First-principles data

According to optB88-vdW//rev-vdW-DF2, the surface reaction CCF_ads → CF_ads + C_ads over Ir(100) (remark: not checked against measurements) has a ΔEr (each adsorbed species calculated separately) of -0.71 eV. According to harmonic transition-state theory on RPBE//rev-vdW-DF2, the reaction SiH2Cl2* → SiHCl2* + H* on Si-terminated CoSi2(111) precovered with 9.0 Cl per nm² (1.12 nm² cell) (remark: the surface itself rearranges; the layer rearranges into a higher form than its reference, and a lower one may exist; may include a further rebuilding of the surface; a lower path may have been missed; the reactant is unbound in this method, so this means little) has a log10 of the rate constant of the forward reaction in s⁻¹ at 200 °C of -23.3, a log10 of the rate constant of the forward reaction in s⁻¹ at 300 °C of -17.2 and a log10 of the rate constant of the forward reaction in s⁻¹ at 400 °C of -12.9. According to hybrid DFT (HSE06), Ag_{Ti} in rutile (titania) (charge -2, spin 1/2, about C2h symmetry, nucleus: O with 2 Ti at 1.87 to 1.92 Å and 1 Ag at 2.10 Å, 2.1 Å from the atom with the most spin, mean of 2 alike) has a ¹⁷O A-tensor eigenvalue of smallest magnitude of -33.1 MHz, an oxygen-17 hyperfine interaction tensor eigenvalue with the middle absolute value of -34.3 MHz, a ¹⁷O A-tensor eigenvalue of largest magnitude of -98.4 MHz and an A_iso^core(¹⁷O) of 18.4 MHz. According to optB88-vdW//rev-vdW-DF2, the reaction Ru(cymene)(chd)* → Ru(chd)* + cymene* on Ru(0001) precovered with 5.0 O per nm² (1.59 nm² cell, chd: 1,3-cyclohexadiene, cymene: p-cymene) (remark: the same calculation in rev-vdW-DF2 missed its lab check on clean surfaces' barriers; DFT didn't follow the whole path) has an Ea from the adsorbed reactant of 1.19 eV. According to CCSD(T)//ωB97X-D3(BJ), the gas-phase dissociative electron attachment e⁻ + Se(NH2)(NEt2) → Se(NH2)⁻ + NEt2 (remark: not checked against measurements) has a thermochemical onset at 0 K of 0.60 eV. According to optB88-vdW//rev-vdW-DF2, the elementary step CH3OH* → CH3* + OH* on Mo(110) at an Cl precoverage of 8.9 nm⁻² (supercell area of 1.12 nm²) (remark: the same calculation in rev-vdW-DF2 missed its lab check on clean surfaces' barriers; the layer rearranges into a higher form than its reference, and a lower one may exist; it binds differently on the clean surface) has a difference in gas-referenced transition-state energy between the covered and clean surfaces (covered − clean) of 1.19 eV. At the DFT (r2SCAN) level, grain-boundary diffusion of O in the Σ9 (221)[1-10] symmetric tilt boundary of bcc W (remark: this method missed its lab check) shows a relative energy of substitutional O, referenced to the most stable O state there of 0.69 eV and an energy of O in the interstitial position above its ground-state configuration there of 0.00 eV. According to DFT (r2SCAN), Be solute in hexagonal molybdenum monophosphide in P-6m2, no. 187 (Δμi ≤ 0 and vacancy E_f ≥ 0 as the only bounds on the rich limits, no limits from other compounds) (remark: this method missed its lab check) has an equilibrium activation energy for diffusion by the P vacancy mechanism, relative to its most stable site (Mo-rich limit) of 3.92 eV and an equilibrium Ea for P-vacancy-assisted diffusion from the ground-state site, P-rich of 5.77 eV. At the r²SCAN on HSE06 geometries level, Pt_{Mg} in rocksalt magnesia (charge -1, spin 1/2, about D4h symmetry) shows an integrated spin density summed over all Mg sites of 0.00 electrons, an integrated spin density summed over all O sites of 0.27 electrons and an integrated spin density summed over all Pt sites of 0.73 electrons. At the HSE06-D3(BJ)//r²SCAN+rVV10 level, the etch step (*Ge)(*GeH)2Ge(OH) + H2O(g) + NH3(g) → (*GeH)2Ge(OH)2 + *GeH + NH3(g) (H2O breaking the Ge-Ge back bond, with NH3 as the proton's relay) on H-Ge(110) surface with each top Ge atom singly terminated (cell area 1.36 nm²) (remark: r2SCAN+rVV10 missed its lab check on barriers; a higher saddle may lie on the way; the saddle covers only a later part of the step; the saddle covers only part of the step) shows a reverse activation energy relative to the adsorbed products of 0.87 eV. At the r²SCAN+rVV10 level, the etch step *AsH2 + *AsH → *As + AsH3(g) (AsH3 forming from AsH2 and a neighbouring AsH; once the site has reacted with 3 HF) on bare GaAs(110) (1.35 nm² cell) (remark: not checked against measurements; other bonds change too; the initial surface may have a lower form; the reference surface relaxed to a lower form) shows a reaction energy (to the separated products, at the best site found) of 1.23 eV. According to PW6B95-D3(BJ)//ωB97X-D3(BJ), the gas-phase abstraction Ti(CH3)Cl3 + CH3 → Ti(CH3)Cl2 + CH3Cl (remark: the same calculation in ωB97M-V missed its lab check on transition metals' reaction enthalpies) has an enthalpy of reaction at 298 K of 45.1 kJ mol⁻¹. According to DFT (PBEsol), the band of the Si-C stretch of CH2 bonded to C and Si (mixed with the skeletal bend at Si bonded to C, two Cl and O; one mode per cell) at the reacting site before the step O-H* + O-Si(nPr)Cl2* → (O)2Si(nPr)Cl* + HCl (earlier: Si(nPr)Cl3 binds at O-H and loses Cl as HCl) on a-SiO2 surface at a coverage of 4.1 OH/nm² (1.5 nm² surface cell) (remark: not checked against measurements; one small patch, and a learned potential made the glass) has an infrared intensity I⊥ (per cell, field perpendicular to the surface plane) of 16 km/mol. According to HSE06 on r²SCAN geometries, a Zn atom (bonded to 4 O; 3.71 Å from the defect) at an O vacancy with one H 3.2 Å away (charge -1; as H on metal; the missing O was bonded to 4 Zn; the metals nearest to the vacant site are Zn at 1.5 Å, Zn at 1.6 Å, Zn at 2.0 Å, Zn at 2.7 Å and Zn at 3.2 Å) in amorphous In-Zn-O with In:Zn = 1:3 (remark: such values missed their lab check; a learned potential made the glass; it may ionize in a larger cell; metals trap two of the electrons, and in HSE06 such forms are almost never as stable as charge +1) has a ⁶⁷Zn quadrupole coupling C_Q (eQV_zz/h) of -16.3 MHz. According to HSE06+D3(BJ), a dangling bond on oxygen bridging two hafnium atoms, with hydrogen introduced, near the interface of an amorphous HfO2 film on a single layer of MoS2 (within non-crystalline HfO2, 1.5 Å from interface no. 2) (remark: one site in one model; a lower structure may be missing; not checked against measurements) has a detachment energy of hydrogen as a free atom, with the charge state staying at 0 of 5.10 eV, a H binding energy vs. the free atom, positive when bound, EF at the 1L-MoS2 VBM of 4.51 eV, a passivation energy relative to a free H atom (positive for binding), mid-gap Fermi level of monolayer MoS2 of 4.53 eV and a ΔEb (positive if bound) vs. a free H atom, EF = Ec of monolayer MoS2 of 3.47 eV. At the dielectric-dependent r²SCAN hybrid on r²SCAN geometries level, As-on-Al substitution in the As core of the 30° partial dislocation (Shockley type) in cubic aluminium arsenide in F-43m, no. 216 (Burgers vector 1/6⟨112⟩, line along ⟨110⟩, glide plane (111), core structure: glide set, with its core atoms paired along the line, one defect per 16.1 Å of line) (remark: the same calculation in r2SCAN missed its lab check in Si) shows a defect–dislocation binding energy at midgap EF, q = 0 at the core and q = +1 in the bulk, positive for attraction of 0.79 eV. At the RPBE//r²SCAN+rVV10 level, the reaction OH(surface) + HF(g) → F(surface) + H2O(g) on GaN(10-10) terminated by one OH per top Ga and one H per top N, after OH→F substitution of 6.1 per nm² (0.99 nm² supercell) (remark: not checked against measurements) shows a ΔEr averaged over coverage from 0 to this value of -0.32 eV and a mean reaction energy between 4.1 nm⁻² and this coverage of -0.31 eV. According to DFT (r2SCAN), oxygen vacancy in amorphous indium–antimony oxide (In:Sb atomic ratio 5:1) (avg. over sites) (remark: a learned potential made the glass; probably too shallow; leaves out levels buried in the valence band, so may be too shallow; some of its traps are shallow in r2SCAN, and may ionise in a larger cell) has a filled Kohn-Sham defect level relative to the conduction band minimum, charge 0 of -0.42 eV. According to B3LYP-D4/C-PCM, the first intermediate on the reaction profile for Si-O bond breaking in water with H3PO4 as the etchant (SiO2 represented by the SiF3-OSiH3 cluster) (6 further explicit waters, etchant at 1 mol/L, associative path; at this point: adduct) has a d(Si–O) for the bond to the leaving group of 1.658 Å. According to DD-PBE0 on HSE06 geometries, Mg_{Si}-C_{Si} in 4H-carborundum in P6_3mc, no. 186 (4H polytype, charge +1, spin 3/2, on the hexagonal site of Si and the quasi-cubic site of Si, about Cs symmetry, nucleus: Si with 4 C at 1.85 to 1.89 Å, 4.48 Å from the atom with the most spin, mean of 2 alike) has a Voronoi spin population of the atom of 0.006 electrons. At the rev-vdW-DF2 on r²SCAN+rVV10 geometries level, Hf adatom on a free-standing GaSe monolayer containing a single top-layer Se vacancy (remark: not checked against measurements; a trap on the path costs more to leave; from below, a trap on the path costs more to leave; the highest hop lies on one face, not in the crossing; assumes that the spin changes freely; leaving the opening costs more) shows an energy barrier for penetration through the sheet from above, measured from the landing site of 2.15 eV and an energy barrier for penetration through the sheet from below, measured from the landing site of 0.13 eV. According to PBEsol ΔSCF on r²SCAN+rVV10 geometries, an As atom (bonded to 3 H, and to Hf of the surface) of intact adsorbed AsH3 on bare (-111) surface of monoclinic HfO2 (coverage 0.76 × 10¹⁴ cm⁻²) (remark: not checked against measurements) has a ΔEB(As 3d5/2) relative to As bound to 3 H in AsH3(g) of -0.46 eV. At the r²SCAN-D4//rev-vdW-DF2 level, the sublimation 1/3 Al3(C5Me5)3H6(s) → AlC10H17(g) (Pna2_1 molecular solid, Z = 4) (remark: the same calculation in rev-vdW-DF2 missed its lab check on differences between like compounds) shows a static sublimation energy without vibrational contributions of 119.4 kJ mol⁻¹ and an enthalpy of sublimation at 298 K, estimated as the static sublimation energy minus 2RT of 114.5 kJ mol⁻¹. At the r²SCAN+rVV10 level, the reaction Hf-O + NH3 → Hf-NH2 + H-O of one molecule with one Hf-O bond in Hf2Si2O5N2 (amorphous) (at a single Hf–O bond (length 1.96 Å) picked for a low-lying product, the Hf attacked having 6 O bonded and the O leaving having 2 Hf, angled 147° to the bond, TS) (remark: a learned potential made the glass; other bonds change too; the attacked bond doesn't fully break) shows a q_Bader(attacked Hf) of 2.61 e, a net Bader charge on the departing O of -1.26 e, a QTAIM charge of the molecule's N atom of -1.46 e and a partial charge (Bader) on the transferred H of 0.55 e. At the hybrid DFT (HSE06) level, Ag on Ga's site in CuAu-I ordered InGaAs2 in P-4m2 (an ordered alloy, in its lowest form at each charge) (remark: the spin is unsure; not checked against measurements) shows a V_rel (q = 0) of 4.7 Å3, a slope of the defect formation energy versus biaxial strain in the (001) plane (tensile positive) for charge state 0 of -129 meV/% and a strain coefficient of the formation energy under uniaxial tensile stress along [100] of the tetragonal cell, charge 0 of -63 meV/%. At the DFT (r2SCAN) level, N_{O}-La_{Hf} in tetragonal hafnium orthosilicate in I4_1/amd, no. 141 (defect charge 0, Cs point symmetry) shows a length of the defect's N-Si bond of 1.762 Å and a net μ_spin of 2 μ_B. At the r²SCAN with semicore states level, an In atom (bonded to 6 O at 2.08 to 2.45 Å) in amorphous In-Zn-O with In:Zn = 1:1 (melt-quench model no. 5, without defects) (remark: such values missed their lab check, which had only other elements; a learned potential made the glass) shows a ¹¹⁵In NMR quadrupolar coupling parameter C_Q of 175 MHz. According to DLPNO-CCSD(T)/CBS//B3LYP-D4 plus ωB97M-V/SMD solvation, the Si(OH)3-NHSiH3 + H3O⁺ acid hydrolysis reaction in water (Si–N cleavage, silicon nitride cluster model) (no explicit water beyond the model, etchant concentration 1 mol·L⁻¹, associative mechanism) (remark: this method missed its lab check; with so few waters the barrier may be far off; ωB97M-V's Si-N barriers are far below those from measured etch rates) has a free energy of activation ΔG_act (25 °C, max. rise from reactants or any prior minimum) of 57.0 kJ mol⁻¹ and a log10 of the per-bond transition state theory rate in s⁻¹ at 25 °C in 1 M etchant of 2.8. According to DFT (r2SCAN), polar orthorhombic (Pca21) Hf0.5Zr0.5O2 with Ho on 12.5% of the cation sites and compensating vacancies on 3.12% of the O sites (stress-free, one quasi-random Hf14Zr14Ho4O62 cell, lowest unconstrained path found for polarization reversal in 32 formula units) (remark: not checked against measurements) has an activation barrier for ferroelectric switching of 68.5 meV per formula unit. At the LAK on r²SCAN geometries level, an In atom (bonded to 5 O and 1 H; to 6 O without the defect; 2.08 Å from the defect) at an O vacancy with one H 3.4 Å away (charge -1; as H on metal; the missing O was bonded to 2 In, 1 Ga and 1 Zn; the metals nearest to the vacant site are In at 1.5 Å, In at 1.8 Å, In at 2.6 Å, In at 2.8 Å and Ga at 3.4 Å) in amorphous mixed oxide of indium, gallium and zinc in the atomic proportions 2:3:1 (remark: such values missed their lab check, which had only other elements; a learned potential made the glass; metals trap two of the electrons, and in HSE06 such forms are almost never as stable as charge +1) shows a ¹¹⁵In NMR quadrupolar coupling parameter C_Q of 210 MHz. According to RPBE at r²SCAN's lattice, Be on In's site next to a vacancy of P in zinc-blende InP in F-43m (charge +2, C3v symmetry, local vibrational mode: the 3rd highest of 4 found about its light atoms, in a phonon gap) (remark: its lab check passed, but had no case like this; the defect has a further local mode, which wasn't calculated; further local modes may be missing) has a harmonic wavenumber for a supercell of 64 lattice sites with single-k-point sampling of 249 cm^-1. At the RPBE on rescaled r²SCAN geometries level, an isolated 0.21 nm thick (110) slab of cubic platinum dialuminide in Fm-3m, no. 225 (1 atom thick, at 300 K, current in the [001] direction) (remark: not checked against measurements) shows a ballistic conductance per unit width of 2.62 G₀/nm, a G_ballistic/A of 0.961 ×10¹⁵ S/m², a ratio of ballistic conductance per cross-sectional area to that of the bulk of 1.07 and an electrical conductivity normalized to the bulk value for the same constant relaxation time of 0.850.